DFT results

Formula & Method & Shortest distance across the interface [Å] & Interface dipole (ID) [eV] \\
\hline
SrZrO₃(001) (Pnma) with a TaB(010) (Cmcm) overlayer & r2SCAN+rVV10 & 1.92 & 1.23 \\